Simulation summary

Formula	Symmetry	Case	Functional	Remark	Result
bare Ru(0001)	-	band of the C-C stretch of CH bonded to two C, Pt and Ru (mixed with the bend of CH bonded to two C, Pt and Ru; the lower in wavenumber of 2 such; 2 modes per cell) at the reacting site after the step Pt(MeCp)Me3 → C9H15Pt* + H* (Pt(MeCp)Me3 dissociates at a C-H bond of the ring's methyl), 1.0 nm² cell	r2SCAN+rVV10	the product may have lower forms	average length of the bonds undergoing the stretching vibration 1.472 angstrom; longitudinal Cartesian force constant between the bonded atoms 21.0 eV/Å²; portion of the band attributable to the stated motion 42 %
AlN	P63mc	cleavage on the (10-14) plane, wurtzite structure, cut between atomic planes 0.38 Å apart, with Al outermost on both sides	HSE06 on r2SCAN geometries	not checked against measurements; the clean faces are a reconstruction, which may need heat to form; may depend on the slab's thickness	relaxed cleavage energy (sum over both faces, 1×1 cell) 5.95 J/m²
monoclinic hafnium oxide	P21/c, no. 14	S_{O}-V_{Hf} pair, charge -1, spin 1/2, on the O site with 3 Hf at a mean 2.08 Å, about C1 symmetry, nucleus: Hf with 6 O at 1.96 to 2.24 Å and 1 S at 2.77 Å, 2.77 Å from the atom with the most spin	hybrid DFT (HSE06)	this charge is never the stable one; the isotropic part lacks core polarization	¹⁷⁷Hf isotropic hyperfine parameter a_iso 4.03 MHz; ¹⁷⁷Hf dipolar HFC A_dip (A∥ = A_iso + 2A_dip) 0.54 MHz
p(2×2)-O/Ir(111) (0.25 ML, fcc hollow)	-	Br atom (bonded to Si) of intact adsorbed SiBr4, coverage 0.98 per nm²	r2SCAN ΔSCF on r2SCAN+rVV10 geometries	not checked against measurements; at best metastable, as a reacted form is lower	ΔBE(Br 3d5/2) vs. Br bonded to Si in SiBr4(g) (adsorbate-free surface work function Φ added) -1.92 eV; Br 3d5/2 BE shift, initial-state part (adsorbate-free surface WF added, reference: Br bonded to Si in gas-phase SiBr4) 0.04 eV; Br 3d5/2 BE shift due to final-state effects, referenced to Br bound to Si in SiBr4 vapor (WF of the adsorbate-free surface added to the BE) -1.96 eV